First-principles data

An O atom (bonded to 1 In and 2 Ga; 3.82 Å from the defect) at an O vacancy holding two H (charge 0; as two H on metals; the missing O was bonded to 1 Ga and 2 Zn; nearest metals Zn at 1.7 Å, Ga at 2.2 Å, Zn at 2.6 Å, Zn at 3.3 Å and Ga at 3.7 Å) in amorphous InGaZnO4 with a low mass density of 5.53 g cm⁻³ was studied in r²SCAN (remark: not checked against measurements; a learned potential made the glass; includes a lasting rearrangement of the glass; with the core hole its sign may differ), where its initial-state chemical shift of the O 1s binding energy from its mean in the defect-free film equals -0.04 eV and its initial-state O 1s core-level shift (CLS) from the same atom's binding energy in the pristine structure equals -0.15 eV.